We ran PBEsol on the solute Co on the (0001) surface of Ru (P63/mmc) (unreconstructed, with the A step (close-packed, with a square microfacet), on the vicinal (01-19) surface with terraces 10.5 Å wide on average, between A and B steps in turn, one Co per 8.1 Å of step) (remark: the same calculation in r2SCAN+rVV10 missed its lab check) and found that its step-edge binding energy E_b (most favourable terrace site to most favourable step site, positive for attraction to the step) is 0.27 eV, its shift in step-edge energy per unit length for terrace-to-step transfer of cobalt is -33 meV/Å, its log10 of the step-to-terrace site occupancy ratio (most stable site of each, dilute Boltzmann estimate at 25 °C) is 4.5, its log10 of the step-to-terrace site occupancy ratio (most stable site of each, dilute Boltzmann estimate at 200 °C) is 2.9 and its log10 of the step-to-terrace site occupancy ratio (most stable site of each, dilute Boltzmann estimate at 400 °C) is 2.0.